Calculated properties

monoclinic LaYSi$_{2}$O$_{7}$ in C2/c, C2 atomic arrangement with 33% mixed pairs by PBEsol → CBM effective mass 0.55 m0
RbLi2BrCl2 in Immm, orthorhombic, -0.8% uniaxial strain along [010] by HSE06 → CBM effective mass 0.40 m0
monoclinic MgVI$_{4}$ in P2/m by vdW-DF-cx (remark: doubtful) → CBM effective mass 1.11 m0
triclinic Li$_{2}$InScSSe$_{3}$ in P1, fixed Li$_{2}$InAlSSe$_{3}$ cell by PBEsol → CBM effective mass 0.77 m0
monoclinic C$_{2}$H$_{8}$N$_{2}$ in P2$_{1}$/c, at 4 GPa by LDA → CBM effective mass 0.61 m0
trigonal ordered NaTaSe$_{1.5}$S$_{0.5}$ in P3m1, biaxial ε$_{∥}$ = -2%, (0001) plane by GLLB-SC → CBM effective mass 0.50 m0
YGaI2Cl2 in P-1 by r2SCAN+rVV10 (remark: doubtful) → CBM effective mass 1.37 m0
monoclinic In$_{2}$ScAlO$_{6}$ in C2/m by vdW-DF2 → CBM effective mass 0.30 m0
CuSbSeTe in R-3m by r2SCAN+D3(BJ) → CBM effective mass 0.13 m0
monoclinic InCrGaF$_{6}$ in C2 by LDA+U → CBM effective mass 0.54 m0
rock-salt NaCl in Fm-3m, biaxial ε$_{∥}$ = +0.75%, (110) plane by LDA → CBM effective mass 0.37 m0
trigonal ZrSiC$_{2}$ in P3m1, +1.5% biaxial strain in (0001), no Poisson relaxation by revTPSS → CBM effective mass 0.35 m0
triclinic C$_{6}$H$_{12}$Se$_{2}$ in P-1, at 1.5 GPa by r2SCAN+D3(BJ)-ATM → CBM effective mass 2.28 m0
rhombohedral ordered Sc$_{0.6}$In$_{0.2}$Al$_{0.2}$N in R3m by revTPSS → CBM effective mass 0.45 m0
orthorhombic PbZrO$_{3}$ in Amm2 by HSE06 → CBM effective mass 0.35 m0
cubic Pb$_{2}$AlNbO$_{6}$ in Fm-3m, uniaxial [110] strain of -1.2% by PBEsol → CBM effective mass 0.55 m0